First-principles data

## TlLaMgWO₆ (P2₁/m, #11)
HSE06 results
magnetic moment: 0.00 μB/atom

## ordered W₁.₅Mo₀.₅S₇ (P3m1, #156)
r²SCAN+rVV10 results
magnetic moment: 0.00 μB/atom

## Hf₁₆NiAg₈Te₇ (P4mm, #99)
r2SCAN results
magnetic moment: 0.00 μB/atom

## Ca8PoS7 (R-3m)
r2SCAN results
magnetic moment: 0.00 μB/atom

## CsNdIr₄Si₄ (P4mm, #99)
r2SCAN results
remark: 4f moments left out
magnetic moment: 0.00 μB/atom

## ZnAl2SiN4 (Pc)
HSE06 results
magnetic moment: 0.00 μB/atom

## CsRbBa₂Zr₂Nb₂O₁₂ (P4̄m2, #115)
r2SCAN results
magnetic moment: 0.00 μB/atom

## ScPtAu₈ (P4/m, #83)
r2SCAN results
magnetic moment: 0.00 μB/atom

## Zr₈C₅ (R3̄m, #166)
r2SCAN results
magnetic moment: 0.00 μB/atom

## Mg₂In₂Se₅ (R3m, #160)
r²SCAN+U+rVV10 results
magnetic moment: 0.00 μB/atom

## Ca₂Mg₂Zn₄As₂Te₃Se₂ (R3m, #160)
r²SCAN+rVV10 results
magnetic moment: 0.00 μB/atom

## Sc3ZrCo2Ga2 (Pn-3m)
r2SCAN results
magnetic moment: 0.27 μB/atom